A sheet of HfZrSn2S8 (Pm) (1 layer) was studied in PET-OMAD-S+D3(BJ) (machine-learned potential), where its formation energy from the elements equals -0.99 eV/atom.